Calculated properties

[HISS] As dangling bond backed by one As atom, one Ga atom and one In atom near the Al2O3 interface with the As-terminated (001) face of In0.5Ga0.5As, 1.4 Å into the In0.5Ga0.5As from interface 2, the lower As-terminated (001) face of In0.5Ga0.5As against Al2O3, total charge 0, reaction: among the atoms of As-Cl + H2O, a step that breaks As-Cl, Al-O, Al-O and O-H and forms As-O, O-H, O-Al, Al-Cl and Al-O (remark: one path at one site in one model; an end point may not be fully relaxed; not checked against measurements): relative energy of the final state (zero = neutral passivated site alone + H2O gas) = 0.82 eV
[HISS] Ge dangling bond with three Ge back-bonds in the near-interface region of Ge(001) covered by GeO2, 0.9 Å into the Ge from interface 1, total charge 0, reaction: Ge-Cl + H2O → Ge-OH + HCl (remark: one path at one site in one model; the products have a lower arrangement; not checked against measurements): relative energy of the final state (zero = neutral passivated site alone + H2O gas) = 0.75 eV
[HSE06 hybrid DFT] SiO2/Si(001), Si dangling bond (backed by three Si, a centre of the Pb family) near the interface, 0.9 Å into the Si from interface 1, total charge 0, reaction: Si-Cl + H2O → Si-OH + HCl (remark: one path at one site in one model; the products have a lower arrangement; not checked against measurements): relative energy of the final state (zero = neutral passivated site alone + H2O gas) = 1.62 eV
[HISS] Ge dangling bond with three Ge back-bonds in the near-interface region of Ge(001) covered by Al2O3, 0.7 Å into the Ge from interface 1, the upper (001) face of Ge against Al2O3, total charge 0, reaction: Ge-H + H2O → Ge-OH + H2 (remark: one path at one site in one model; an end point may not be fully relaxed; not checked against measurements): relative energy of the final state (zero = neutral passivated site alone + H2O gas) = 0.69 eV
[HISS] a Si dangling bond (backed by three O) near the interface of SiO2 on Si0.5Ge0.5(001) strained to Si, 3.6 Å into the amorphous SiO2 from interface 2, total charge 0, reaction: Si-F + H2O → Si-OH + HF (remark: one path at one site in one model; the products have a lower arrangement; not checked against measurements): relative energy of the final state (zero = neutral passivated site alone + H2O gas) = 0.58 eV